Simulation summary

Formula; Symmetry; System; Theory; Remark; Result; experiment
HfZrSeS3; -; two-dimensional crystal; TPSS; -; ionization potential 6.23 eV; -
CaNiZnP2; I-4m2, tetragonal; (100) slab, t_film = 3.9 Å; r²SCAN; -; work function 4.35 eV; -
alpha-SnO; -; -; LDA; -; "density of states within about 0.4 eV of the Fermi level 0.068 states/eV per atom; shear modulus (Hill average) 31.65 GPa; Young's modulus (Hill average) 77.67 GPa; elastic constant C11 108.8 GPa; elastic constant C12 91.33 GPa; elastic constant C13 14.60 GPa"; -
NaLiAsPN4; I-4, tetragonal; (100) slab, t_film = 4.9 Å; revPBE; doubtful: it includes the strain energy of another functional's geometry; surface energy 1.04 J/m²; -
Be2Pb2AsP3; R3m, rhombohedral; -; PBEsol; doubtful: the cell and its end members may not have kept one structure; energy of mixing from BePbAs2 and BePbP2 in the R3m structure 11.49 meV/atom; -
Ge2SiH; -; two-dimensional crystal, F substitution at the outermost H sites; WC; -; electron affinity 6.17 eV; -
rock-salt ScN; Fm-3m; (001) surface, 9.0 Å film; WC; -; calculated band gap 0.00 eV; bulk ScN (Fm-3m): band gap = 0.9 eV
BiSbTe3; R3m; sheet, 3 layers; PBE0@PBE; -; calculated smallest direct gap 0.965 eV; -
WMoSe3Te; P3m1, trigonal; molybdenum-site vanadium, 1 in every 4 substituted; optB88-vdW; doubtful: it includes the strain energy of another functional's geometry; substitution energy -0.01 eV; -
L12 Pt3Mn; Pm-3m, cubic; -; r²SCAN; -; calculated band gap 0.00 eV; -
TaSiC2; P3m1, trigonal; carbon-site nitrogen (N_C) (site 1 of 6), 1 in every 24 substituted; r2SCAN+D3(BJ)-ATM; -; substitution energy -1.09 eV; -
SnGeSe4; P2/m, monoclinic; -; optB88-vdW; doubtful; density of states within about 0.2 eV of the Fermi level 0.159 states/eV per atom; -
CsRbSnCl6; F-43m, cubic; -; PBEsol; -; "shear modulus (Hill average) 6.61 GPa; Young's modulus (Hill average) 16.75 GPa; highest zone-centre vibration of the computed cell 295.1 cm⁻¹; energy of mixing from Cs2SnCl6 and Rb2SnCl6 in the Fm-3m structure 1.546 meV/atom; Poisson's ratio (Hill average) 0.267; longitudinal speed of sound in a polycrystal 2.467 km/s"; -
GeSnSi4N8; Pm, monoclinic; -; PET-OMat-S (machine-learned potential); -; energy of formation -0.67 eV per atom; -
YScInN3; Imm2, orthorhombic; -; r2SCAN+D3(BJ)-ATM; -; bulk modulus 188 GPa; -
AlGa3PBi2Sb; Cm, monoclinic; -; PBEsol; -; "density 6.056 g/cm³; mean distance to the nearest neighbour 2.511 Å; lattice constant a 8.547 Å; lattice constant b 8.538 Å; lattice constant c 7.418 Å; β of the conventional cell 125.2 °"; -
GeSiN2O; P21; B substituting for Si, 1 in 6; PBEsol0; -; "calculated widest gap near the Fermi level 4.079 eV; calculated gap between filled and empty levels 1.519 eV; net spin moment of the cell 1 μB; largest spin moment on one atom 0.374 μB"; -
AgInS2; P3m1; Ti substituting for In, 1 in 9; PBE; -; "density of states within about 0.4 eV of the Fermi level 0.245 states/eV per atom; spin polarisation near the Fermi level 11.98 %; net spin moment of the cell 0.456 μB; largest spin moment on one atom 0.298 μB"; -
Ti3V2Si3; P6_3/mcm, hexagonal; -; PW91; -; density of states within about 0.4 eV of the Fermi level 0.667 states/eV per atom; -
Ge3HfSi2N8; C2, monoclinic; -; PET-MAD-S 1.6+D3(BJ) (machine-learned potential); -; energy of formation -0.77 eV per atom; -
Sn2BiSb3Te8; Cm, monoclinic; two-dimensional crystal, 1 ML; HSE06@PBE; -; calculated band gap 0.86 eV; -
ZnIn2TeSe3; Cm; -; PET-OMat-S (machine-learned potential); -; "transverse speed of sound in a polycrystal 1.766 km/s; elastic Debye temperature 187.4 K"; -
ZrTi3O8; Cmmm, orthorhombic; -; MACE-MPA-0 (machine-learned potential); -; energy of formation -3.23 eV per atom; -
wurtzite CdS; P63mc; (10-10) surface, 14.3 Å film; revPBE+D3(BJ); -; ionization potential 5.78 eV; CdS (P63mc): ionisation energy = 7.21 eV